BeAg2Cs2P2 (C2/m, monoclinic) was studied in the Wannier-Mott model (on r2SCAN's masses and permittivity), where its exciton binding energy in the hydrogenic Wannier model equals 0.452 eV and its a_exc (Wannier-Mott) equals 3.7 Å.
Within the Wannier-Mott model (on r2SCAN's masses and permittivity), Hg4CdO5 (C2) is found to have an exciton binding energy in the hydrogenic Wannier model of 0.296 eV and an a_exc (Wannier-Mott) of 4.4 Å.